a-SiO2 with CH3 bonded to surface Si at 4.1 groups/nm², surface O atom (bonded to 2 Si, and to Hf of the adsorbate; 1.5 Å below the adsorbate-free surface's top heavy atom; one of 2 alike) beside intact adsorbed HfCl4, coverage = 0.69/nm2
functional: r2SCAN+rVV10
remark: one small patch, and a learned potential made the glass; at best metastable, as a reacted form is lower
minimum bond distance r_min(O–Si): 1.63 angstrom
d_max(O–Si): 1.66 angstrom
bond length between surface O and adsorbate Hf: 2.35 angstrom